mBEEF run on InGa6As4Sb3 in P1, neutral As vacancy (site 4 of 4), 28-atom cell, from the pure elements (remark: doubtful: it includes the strain energy of another functional's geometry) finished: formation energy E_f = 2.87 eV
OFR2 run on InGa5Al2N8 in C222, O substituting for N (next to 1 Al, 2 Ga and 1 In), 1 in 16 (remark: doubtful: it includes the strain energy of another functional's geometry) finished: energy of substitution = -0.89 eV